Simulation summary

r2SCAN+rVV10 predicts that the reaction O-H* + ZnEt2 → O-ZnEt* + C2H6 (ZnEt2 = diethylzinc) at a full inhibitor layer of aniline (bound by aniline + OH* → C6H6N* + H2O; 4.5 per nm²) on a-Al$_{2}$O$_{3}$ (7.2 OH/nm²) (1.11 nm² supercell) (remark: not checked against measurements; one patch of a glass that a learned potential made; the slab has a lower form) has a transition-state energy referenced to the reactants at infinite separation of 1.36 eV, an activation energy from the adsorbed state of 1.86 eV, a TS energy on the inhibited surface relative to that on the uninhibited surface, each at its best site of 2.07 eV, a ΔE$_{rxn}$ (separated reactants → adsorbed products) of -1.15 eV and a reaction energy from the separated reactants to the separated products of -0.93 eV.
r2SCAN+rVV10 gives 3-hexyne adsorbed on distorted bare cubic TaN(100) surface (1.54 nm² supercell) (remark: a structure isn't fully relaxed; the ideal slab's distortion is peculiar to this cell) a minimum interatomic distance between C of the adsorbed molecule and Ta of the substrate surface of 2.06 Å, a maximum C-C bond elongation in the molecule upon adsorption of 10 % and a Bader charge of the adsorbate of -0.75 e.
transition-state theory on HSE06-D3(BJ)//r2SCAN+rVV10 gives the reaction Ru(cymene)(chd·H)* + H2 → Ru(chd·H)(H2)* + cymene (with the co-reactant's H-H bond parted) on amorphous Si3N4 with 4.3 NH2 and 4.3 NH per nm², carrying the product of N-H* + Ru(cymene)(chd) → N-Ru(cymene)(chd·H)* (1.16 nm² slab cell, gas phase at 10 Pa) (remark: not checked against measurements; a lower path may exist; crowded by its periodic images; its edge-sharing tetrahedra may be unusually reactive; one patch of a glass that a learned potential made; the reference surface relaxed to a lower form; the saddle covers only part of the step; the slab has a lower form; the surface rearranged as it relaxed; with estimated vibrations) a log10(net TOF / s⁻¹) at 150 °C, without competing reactions of -6.8, a log10(net TOF / s⁻¹) at 250 °C, without competing reactions of -5.0, a log10(net TOF / s⁻¹) at 350 °C, without competing reactions of -3.7 and a log10(net TOF / s⁻¹) at 450 °C, without competing reactions of -2.9.
transition-state theory on optB88-vdW//r2SCAN+rVV10 gives the reaction Ru(cymene)(chd) → Ru(cymene)* + chd* (Ru(cymene)(chd) = (1,3-cyclohexadiene)(p-cymene)ruthenium) at a full inhibitor layer of bis(dimethylamino)dimethylsilane (bound by SiMe2(NMe2)2 → SiC4H12N* + C2H6N*; 1.1 per nm²), less one molecule per cell, on bare TiN(100) slab (1.78 nm² slab cell, gas phase at 10 Pa) (remark: not checked against measurements; with estimated vibrations) a log10(net TOF / s⁻¹) at 150 °C, without competing reactions of 0.7, a log10(net TOF / s⁻¹) at 250 °C, without competing reactions of 1.4 and a log10(net TOF / s⁻¹) at 350 °C, without competing reactions of 0.8.
rev-vdW-DF2//r2SCAN+rVV10 predicts that the reaction [C4H11O3Si]H* + MoCl5 → [C4H11O3Si]MoCl4* + HCl at a full inhibitor layer of butyltrihydroxysilane (bound by Si(nBu)(OH)3 → SiC4H11O3* + ½ H2; 5.2 per nm²) on clean Mo(110) (1.54 nm² supercell) (remark: not checked against measurements; an unconfirmed saddle; the adsorbed precursor is ionized, so this holds only at about one per cell; the reference layer relaxed to a lower form) has an activation energy from the adsorbed state of 1.69 eV.
ωB97M-V//r2SCAN+rVV10 gives GeCl4 adsorbed on Si(110), with one H on each top Si atom (1.25 nm² cell) (remark: not checked against measurements) a molecular adsorption energy, E(surface + molecule) − E(surface) − E(molecule) of -0.38 eV.
HSE06-D3(BJ)//r2SCAN+rVV10 gives the reaction O-H* + Co(iPr-amd)2 → O-Co(iPr-amd)* + HiPr-amd (Co(iPr-amd)2 = bis(N,N'-diisopropylacetamidinato)cobalt) on a-SiO$_{2}$ (4.1 OH/nm²) (1.45 nm² supercell) (remark: not checked against measurements; its electronic state is in doubt; one patch of a glass that a learned potential made; the slab has a lower form) a reaction energy from the separated reactants to the separated products of 0.00 eV.
transition-state theory on HSE06-D3(BJ)//r2SCAN+rVV10 predicts that the reaction MoOCl4 → MoOCl3* + Cl* on H-passivated Ge(100)-2×1 with each dimer atom bonded to one H (1.28 nm² slab cell, gas phase at 10 Pa) (remark: r2SCAN+rVV10 missed its lab check on sticking probabilities; an electron probably moves on adsorption; its electronic state is in doubt; the product can fall back, so it assumes a further step that takes 1 s; the saddle may be that of another motion; with estimated vibrations) has a log10(net TOF / s⁻¹) at 150 °C, without competing reactions of -9.0, a log10(net TOF / s⁻¹) at 250 °C, without competing reactions of -9.1, a log10(net TOF / s⁻¹) at 350 °C, without competing reactions of -9.7 and a log10(net TOF / s⁻¹) at 450 °C, without competing reactions of -10.1.
rev-vdW-DF2//r2SCAN+rVV10 predicts that the reaction O-H* + Ru(tmm)(CO)3 → O-Ru(CO)3(tmm·H)* (Ru(tmm)(CO)3 = tricarbonyl(trimethylenemethane)ruthenium) at a full inhibitor layer of pyridine (bound by pyridine → pyridine*; 1.9 per nm²) on disordered RuO$_{2}$ layer on Ru(0001), with 3.8 OH per nm² (a model of ruthenium's native oxide) (1.57 nm² supercell) (remark: not checked against measurements; its electronic state is in doubt; one patch of a glass that a learned potential made; the reference layer relaxed to a lower form) has a transition-state energy referenced to the reactants at infinite separation of 0.62 eV, an activation energy from the adsorbed state of 1.53 eV, a TS energy on the inhibited surface relative to that on the uninhibited surface, each at its best site of 0.52 eV and a ΔE$_{rxn}$ (separated reactants → adsorbed products) of -0.48 eV.
r2SCAN+rVV10 predicts that (cyclopentadienyl)tris(dimethylamido)hafnium adsorbed on a full inhibitor layer of octylphosphonic acid (bound by OctPO3H2 → PC8H18O3* + ½ H2; 5.4 per nm²), less one molecule per cell, on bare Cu(111) (1.48 nm² cell) (remark: the reference layer relaxed to a lower form) has a smallest separation between an N atom of the molecule and an H atom of an inhibitor of 2.51 Å, a height of the precursor's Hf relative to the undisturbed layer's topmost non-H atom of 3.4 Å and a Bader charge of the adsorbate of 0.02 e.
r2SCAN+rVV10 predicts that the reaction MoO2(acac)2 → C10H13MoO6* + H* (by C-H scission; MoO2(acac)2 = bis(acetylacetonato)dioxomolybdenum) at a full inhibitor layer of acetic acid (bound by AcOH → C2H3O2* + ½ H2; 7.4 per nm²), less one molecule per cell, on clean W(110) (1.48 nm² supercell) (remark: not checked against measurements) has a transition-state energy referenced to the reactants at infinite separation of 0.78 eV, an activation energy from the adsorbed state of 1.57 eV and a TS energy on the inhibited surface relative to that on the uninhibited surface, each at its best site of 7.09 eV.
HSE06-D3(BJ)//r2SCAN+rVV10 predicts that an inhibitor layer of (3-aminopropyl)triethoxysilane (bound by APTES + H* → SiC7H18NO2* + C2H6O) on amorphous HfO2 with 6.7 OH per nm² (1.19 nm² cell) (remark: r2SCAN+rVV10 missed its lab check on layers' densities and losses; one patch of a glass that a learned potential made) has a reaction energy per molecule for raising the grafting density from 0 to 0.8 nm⁻² of -2.07 eV.
transition-state theory on optB88-vdW//r2SCAN+rVV10 predicts that the reaction O-H* + Ru(tmm)(CO)3 → O-Ru(CO)3(tmm·H)* (Ru(tmm)(CO)3 = tricarbonyl(trimethylenemethane)ruthenium) at a full inhibitor layer of butylphosphonic acid (bound by BuPO3H2 → PC4H10O3* + H*; 2.8 per nm²), less one molecule per cell, on model of the native oxide film on cobalt, wurtzite CoO(0001) with bridging OH at a surface density of 5.7 nm⁻² (1.40 nm² slab cell, gas phase at 10 Pa) (remark: not checked against measurements; the product can fall back, so it assumes a further step that takes 1 s; the reference layer relaxed to a lower form; this method nearly closes the oxide's gap; with estimated vibrations) has a log10(net TOF / s⁻¹) at 150 °C, without competing reactions of -4.7, a log10(net TOF / s⁻¹) at 250 °C, without competing reactions of -6.2 and a log10(net TOF / s⁻¹) at 350 °C, without competing reactions of -7.4.
transition-state theory on r2SCAN+rVV10 (no better than guessing on published processes) gives the initial uptake of (cyclopentadienyl)tris(dimethylamido)hafnium with no inhibitor on wurtzite CoO(0001) with 5.7 bridging OH per nm², modelling native cobalt oxide, versus amorphous SiO$_{2}$ with 4.1 OH per nm² (p$_{precursor}$ = 10 Pa) (remark: this method missed its lab check on sticking probabilities; first steps on ideal surfaces, not a film's selectivity; one patch of a glass that a learned potential made; the slab has a lower form; this approach missed its lab check on selectivity; uptake on oxidised Co may be too high) a log₁₀ of the uptake selectivity ratio, oxidized Co over SiO$_{2}$, at 150 °C of 0.0, a log₁₀ of the uptake selectivity ratio, oxidized Co over SiO$_{2}$, at 250 °C of 0.0 and a log₁₀ of the uptake selectivity ratio, oxidized Co over SiO$_{2}$, at 350 °C of 0.0.
transition-state theory on optB88-vdW//r2SCAN+rVV10 (no better than guessing on published processes) predicts that the initial uptake of (1-ethyl-1,4-cyclohexadiene)(ethylbenzene)ruthenium with no inhibitor on bare Ru(0001) versus amorphous SiO2 with 4.1 Si-CH3 per nm² (p$_{precursor}$ = 10 Pa) (remark: r2SCAN+rVV10 missed its lab check on sticking probabilities; first steps on ideal surfaces, not a film's selectivity; one patch of a glass that a learned potential made; the slab may have a lower form; this approach missed its lab check on selectivity; uptake on Ru(0001) may be too high; uptake on methylated SiO2 is rough) has a log10 of the uptake rate on Ru(0001) over that on methylated SiO2 (150 °C) of 31.1, a log10 of the uptake rate on Ru(0001) over that on methylated SiO2 (250 °C) of 26.6 and a log10 of the uptake rate on Ru(0001) over that on methylated SiO2 (350 °C) of 23.6.
transition-state theory on HSE06-D3(BJ)//r2SCAN+rVV10 gives the reaction Hf(NMe2)4 → Hf(NMe2)3* + NMe2* (Hf(NMe2)4 = tetrakis(dimethylamido)hafnium) at a full inhibitor layer of butanethiol (bound by BuSH + OH* → C4H9S* + H2O; 5.5 per nm²) on hydroxylated wurtzite ZnO(0001), with 5.6 bridging OH per nm² (1.44 nm² cell, gas at 10 Pa) (remark: not checked against measurements; from a constrained structure, not a true saddle; the polar slab has an unscreened field; with estimated vibrations) a common logarithm of the forward reaction rate coefficient (per second, from the adsorbed state) at 250 °C of -88.4.
RPBE//r2SCAN+rVV10 predicts that the reaction CCTBA → C12H9Co2O6* + H* (by C-H scission; CCTBA = dicobalt hexacarbonyl tert-butylacetylene) on clean Co(0001) (1.47 nm² supercell) (remark: r2SCAN+rVV10 missed its lab check on barriers) has an activation energy from the adsorbed state of 0.36 eV and a transition-state energy referenced to the reactants at infinite separation of -0.28 eV.
ωB97M-V//r2SCAN+rVV10 gives the reaction Si-H* + Hf(NEtMe)4 → Si-NEtMe* + HfH(NEtMe)3 (Hf(NEtMe)4 = tetrakis(ethylmethylamido)hafnium) on fully H-covered 4H-SiC(0001) with one adatom on each top Si site (1.56 nm² supercell) (remark: r2SCAN+rVV10 missed its lab check on barriers; a lower path may exist; on the hexagonally stacked one of this polytype's two terraces) an activation energy from the adsorbed state of 2.50 eV and a transition-state energy referenced to the reactants at infinite separation of 1.69 eV.
transition-state theory on r2SCAN+rVV10 predicts that the reaction HfCl4 → HfCl3* + Cl* at a full inhibitor layer of butylsilane (bound by SiH3(nBu) → SiC4H10* + H2; 6.3 per nm²) on clean Ru(0001) (1.57 nm² slab cell, gas phase at 10 Pa) (remark: not checked against measurements; from a constrained structure, not a true saddle; the final products' energy is unknown; the inhibitors move aside, over an unknown barrier; the reference layer relaxed to a lower form; with estimated vibrations) has a log10(net TOF / s⁻¹) at 150 °C, without competing reactions of -53.6, a log10(net TOF / s⁻¹) at 250 °C, without competing reactions of -43.5 and a log10(net TOF / s⁻¹) at 350 °C, without competing reactions of -36.6.
transition-state theory on r2SCAN+rVV10 gives the reaction MoF6 → MoF6* (in which the surface's Si-Ge bond parts) on Si$_{0.5}$Ge$_{0.5}$(100) surface in which each Si–Ge dimer has OH on Si and H on Ge, with the OH alternating between the two sides of the row (1.22 nm² slab cell, gas phase at 10 Pa) (remark: this method missed its lab check on sticking probabilities; a spin crossing wasn't calculated; its electronic state is in doubt; one random arrangement of the alloy; the path was followed in a higher electronic state; with estimated vibrations) a log10 of the reaction probability per impingement at T = 250 °C of -0.4.
r2SCAN+rVV10 gives the reaction MoO2(acac)* + H2 → MoHO2* + Hacac on amorphous MoO3 with 4.1 OH per nm² (a model of molybdenum's native oxide), carrying the product of O-H* + MoO2(acac)2 → O-MoO2(acac)* + Hacac (1.46 nm² supercell) (remark: not checked against measurements; one patch of a glass that a learned potential made; the precursor's own reaction is doubtful) a reaction energy from the separated reactants to the separated products of 2.13 eV.
ωB97M-V//r2SCAN+rVV10 predicts that the reaction O-H* + Ru(PhEt)(Et-chd) → O-Ru(Et-chd)(PhEt·H)* (Ru(PhEt)(Et-chd) = (1-ethyl-1,4-cyclohexadiene)(ethylbenzene)ruthenium) on amorphous Si$_{2}$N$_{2}$O (1.7 NH$_{2}$/nm², 3.4 OH/nm², 3.4 NH/nm²) (1.18 nm² supercell) (remark: not checked against measurements; its edge-sharing tetrahedra may be unusually reactive; one patch of a glass that a learned potential made; the slab has a lower form) has a reaction energy from the separated reactants to the adsorbed products, with the surface annealed of -0.07 eV.
r2SCAN+rVV10 gives the reaction Ru(cymene)(chd·H)* + H2 → RuH(cymene)(chd·H)* + H* (with that H on an atom that held the fragment) on amorphous Ta$_{2}$O$_{5}$ with 4.7 OH/nm² after O-H* + Ru(cymene)(chd) → O-Ru(cymene)(chd·H)* (1.27 nm² supercell) (remark: not checked against measurements; a product has no bond to the surface, and might desorb; one patch of a glass that a learned potential made; other bonds change too; the slab has a lower form) a ΔE$_{rxn}$ (separated reactants → adsorbed products) of -0.37 eV.
r2SCAN+rVV10 gives an inhibitor layer of (dimethylamino)trimethylsilane (bound by SiMe3(NMe2) → SiC4H12N* + CH3*) on pristine W-terminated WC(0001) surface (0.88 nm² supercell) (remark: this method missed its lab check on layers' densities and losses; another form of the layer is likelier; sensitive to the site; this form may be reached only by further steps) a reaction energy per molecule for raising the grafting density from 0 to 1.1 nm⁻² of -3.64 eV.
transition-state theory on rev-vdW-DF2//r2SCAN+rVV10 predicts that H2 adsorbed on hydroxylated monoclinic ZrO2(-111), with 4.5 bridging OH per nm², carrying the product of O-H* + MoCp2H2 → O-MoH2(C5H5)* + CpH (1.33 nm² slab cell, gas phase at 10 Pa) (remark: not checked against measurements) has a log10 of the equilibrium fractional coverage by the intact molecule at 250 °C, ignoring reactions of -8.2.